formula, case, method, remark, "log10 of the rate constant of crossing the barrier in s⁻¹ (from the adsorbed state, 100 °C)", "log10 of the rate constant of crossing the barrier in s⁻¹ (from the adsorbed state, 200 °C)", "log10 of the rate constant of crossing the barrier in s⁻¹ (from the adsorbed state, 300 °C)", "log10 of the rate constant of crossing the barrier in s⁻¹ (from the adsorbed state, 400 °C)"
α-cristobalite SiO2(101) with 4.9 single silanols per nm², "reaction O-H* + GeCl4 + MeNH2 → O-GeCl3* + MeNH2·HCl (first ligand exchange), 1.63 nm² cell", transition-state theory on r2SCAN+rVV10, this method missed its lab check on barriers; the products lie above the transition state, 7.2, 8.1, 8.7, 9.0